The (110) surface plane of Ti2GeO6 (C2/c) (slab thickness = 7.7 Å) was studied in DFT-LDA (remark: doubtful: it includes the strain energy of another functional's geometry), where its surface energy γ equals 0.22 J m-2.